Computed values

crystal	space group	theory	bulk modulus K [GPa]
trigonal C3Hf2V	P-3m1, trigonal	PET-OMat-S (machine-learned potential)	248
SrCaRuCuZn6	Cm	PET-OMat-S (machine-learned potential)	57
YFe6Si6	P6/mmm	DFT (PBEsol)	202
monoclinic Al4As2CdPSbSe	Pm, monoclinic	PET-OMAD-S (machine-learned potential)	62